Calculated properties

Q: What does HSE06 give for a Vac(O)[0] center (next to 2 Hf and 2 Ti) in TiHfO4 (space group Pc, monoclinic) (supercell of 24 atoms) (remark: doubtful: a label or description may not fit the structure that was computed)?
A: The computed widest gap near the Fermi level is 2.853 eV and the computed gap between filled and empty levels is 1.662 eV.
As measured, TiHfO4 (orthorhombic, Pbcn) has an optical gap of 3.42 eV (film, annealed, indirect allowed transition, XPS Hf:Ti 0.38:0.62, optical absorption).